{"compound": "cubic Laves phase Pt2La", "method": "MACE-MPA-0 (machine-learned potential)", "frequency of the lowest Γ-point optical mode (negative values denote imaginary frequencies) [1/cm]": 63.64}
{"compound": "GaIn3Sc3N7", "space_group": "#160", "system": "+1% biaxial strain in the (0001) plane", "method": "r2SCAN", "ε(0)": 64.0}